Simulation summary

At the TASK level, Zn₂MgRbKSe₄ (space group Cm) shows a theoretical E_gap of 3.9 eV.
According to mBEEF, MgZn₅ intermetallic (space group P6̄m2) (on the lattice of MgAl5) has a density of electronic states g(E) within roughly 0.2 eV on either side of the Fermi level of 0.283 states/eV per atom.